Computed values

When Cd on C's site in C (Fd-3m) (charge +1, spin 3/2, about Td symmetry, nucleus: Cd with 12 C at 1.92 to 2.58 Å, part of the defect, 1.92 Å from the atom with the most spin) is calculated with r²SCAN on HSE06 geometries (remark: the isotropic part lacks core polarization), the Fermi contact coupling constant of ¹¹¹Cd is 442 MHz and the anisotropic ¹¹¹Cd hyperfine coupling constant b (A∥ = a + 2b) is 0.00 MHz. When a Cd atom occupying a Zr lattice site (Cd$_{Zr}$) in monoclinic zirconia (charge -1, spin 1/2, about C1 symmetry, nucleus: Cd with 7 O at 2.16 to 2.48 Å, part of the defect, 2.48 Å from the atom with the most spin) is calculated with r²SCAN on HSE06 geometries (remark: this charge is never the stable one; the isotropic part lacks core polarization), the Fermi contact coupling constant of ¹¹¹Cd is 131 MHz and the anisotropic ¹¹¹Cd hyperfine coupling constant b (A∥ = a + 2b) is -12.3 MHz.